Q: What does LAK on r2SCAN geometries give for an In atom (bonded to 5 O at 2.14 to 2.16 Å) in amorphous In-Ga-Zn oxide (In:Ga:Zn = 2:1:3) (defect-free, quenched sample 5) (remark: such values missed their lab check, which had only other elements; a learned potential made the glass)?
A: The ¹¹⁵In quadrupole coupling C_Q (eQV_zz/h) is 233 MHz.

Task: estimate the r²SCAN result for an In atom (bonded to 6 O; 3.74 Å from the defect) at interstitial H (charge -1; as H on metal; nearest metals In at 1.7 Å, In at 2.1 Å, In at 2.9 Å, Ga at 3.0 Å and In at 3.6 Å) in amorphous In-Ga-O with In:Ga = 3:1 (remark: such values missed their lab check, which had only other elements; a learned potential made the glass; usually not the lowest form at this charge; includes a lasting rearrangement of the glass).
Answer: ¹¹⁵In quadrupole coupling C_Q (eQV_zz/h) -241 MHz and asymmetry parameter η of the electric field gradient tensor 0.74

Q: What does LAK on r2SCAN geometries give for an In atom (with a share of the trapped electrons; neighbours O at 2.08, 2.13, 2.17 and 2.59 Å; nearest metal In at 2.89 Å; 1.43 Å from the defect) at an O vacancy with one H 3.3 Å away (charge -1; as H on metal; the missing O was bonded to 3 In; the metals nearest to the vacant site are In at 1.4 Å, In at 1.9 Å, In at 2.3 Å, In at 3.1 Å and In at 3.8 Å) in amorphous In2O3 (remark: such values missed their lab check, which had only other elements; a learned potential made the glass; metals trap two of the electrons, and in HSE06 such forms are almost never as stable as charge +1)?
A: The ¹¹⁵In quadrupole coupling C_Q (eQV_zz/h) is 247 MHz and the asymmetry parameter η of the electric field gradient tensor is 0.76.

Q: What does LAK on r2SCAN geometries give for an In atom (bonded to 5 O at 2.08 to 2.19 Å) in amorphous In-Zn oxide (In:Zn = 2:1) (defect-free, quenched sample 8) (remark: such values missed their lab check, which had only other elements; a learned potential made the glass)?
A: The ¹¹⁵In quadrupole coupling C_Q (eQV_zz/h) is -159 MHz.

Task: estimate the LAK on r2SCAN geometries result for an In atom (bonded to 6 O at 2.08 to 2.41 Å) (the lower in coupling of 2 such) in amorphous oxide with a metal composition of In:Ga:Zn = 2:3:1 (pristine structure from quench run 5) (remark: such values missed their lab check, which had only other elements; a learned potential made the glass).
Answer: ¹¹⁵In quadrupole coupling C_Q (eQV_zz/h) -253 MHz

Q: What does r2SCAN with semicore states give for an In atom (bonded to 6 O at 2.12 to 2.32 Å) in amorphous In-Ga-O with In:Ga = 2:1 (pristine structure from quench run 7) (remark: such values missed their lab check, which had only other elements; a learned potential made the glass; the sign means little, as η is near 1)?
A: The ¹¹⁵In quadrupole coupling C_Q (eQV_zz/h) is -216 MHz.

Q: What does r²SCAN give for an In atom (with a share of the trapped electrons; neighbours O at 2.08, 2.08, 2.32 and 2.36 Å; nearest metal In at 2.91 Å; 3.43 Å from the defect) at interstitial H (charge -1; as a hydroxyl; nearest metals Zn at 2.5 Å, Zn at 2.6 Å, Zn at 2.7 Å, Zn at 2.8 Å and Zn at 2.9 Å) in amorphous In-Zn oxide (In:Zn = 1:2) (remark: such values missed their lab check, which had only other elements; a learned potential made the glass; it may ionize in a larger cell; metals trap two of the electrons, and in HSE06 such forms are almost never as stable as charge +1; includes a lasting rearrangement of the glass)?
A: The ¹¹⁵In quadrupole coupling C_Q (eQV_zz/h) is -312 MHz and the asymmetry parameter η of the electric field gradient tensor is 0.82.

Q: What does LAK on r2SCAN geometries give for an In atom (bonded to 6 O at 2.07 to 2.63 Å) in amorphous In-Zn oxide (In:Zn = 5:1) (defect-free, quenched sample 5) (remark: such values missed their lab check, which had only other elements; a learned potential made the glass)?
A: The ¹¹⁵In quadrupole coupling C_Q (eQV_zz/h) is -200 MHz.

Q: What does LAK on r2SCAN geometries give for an In atom (bonded to 6 O at 2.07 to 2.33 Å) in amorphous oxide with a metal composition of In:Ga:Zn = 3:1:1 (pristine structure from quench run 5) (remark: such values missed their lab check, which had only other elements; a learned potential made the glass)?
A: The ¹¹⁵In quadrupole coupling C_Q (eQV_zz/h) is -264 MHz.

Task: estimate the r²SCAN result for an In atom (bonded to 5 O; to 6 O without the defect; 2.63 Å from the defect) at an O vacancy (charge 0; the missing O was bonded to 3 In and 1 Ga; nearest metals Ga at 1.6 Å, In at 2.1 Å, In at 2.6 Å, In at 2.6 Å and Ga at 3.6 Å) in amorphous In-Ga-O with In:Ga = 1:1 (remark: such values missed their lab check, which had only other elements; a learned potential made the glass).
Answer: ¹¹⁵In quadrupole coupling C_Q (eQV_zz/h) -469 MHz and asymmetry parameter η of the electric field gradient tensor 0.43

Task: estimate the r²SCAN result for an In atom (with a share of the trapped electrons; neighbours O at 2.11, 2.12 and 2.20 Å; nearest metal Zn at 3.06 Å; 1.71 Å from the defect) at an O vacancy with one H 2.7 Å away (charge -1; as H on metal; the missing O was bonded to 2 In and 2 Zn; the metals nearest to the vacant site are In at 1.7 Å, Zn at 1.9 Å, In at 2.0 Å, Zn at 2.7 Å and Ga at 3.6 Å) in amorphous oxide with a metal composition of In:Ga:Zn = 5:1:6 (remark: such values missed their lab check, which had only other elements; a learned potential made the glass; it may ionize in a larger cell; metals trap two of the electrons, and in HSE06 such forms are almost never as stable as charge +1).
Answer: ¹¹⁵In quadrupole coupling C_Q (eQV_zz/h) -338 MHz and asymmetry parameter η of the electric field gradient tensor 0.36

Q: What does LAK on r2SCAN geometries give for an In atom (bonded to 5 O; 2.96 Å from the defect) at interstitial H (charge +1; as a hydroxyl; nearest metals Zn at 2.5 Å, In at 2.8 Å, In at 2.9 Å, In at 3.0 Å and In at 3.0 Å) in amorphous oxide with a metal composition of In:Ga:Zn = 10:1:1 (remark: such values missed their lab check, which had only other elements; a learned potential made the glass; the structure isn't a minimum in HSE06; includes a lasting rearrangement of the glass)?
A: The ¹¹⁵In quadrupole coupling C_Q (eQV_zz/h) is -195 MHz.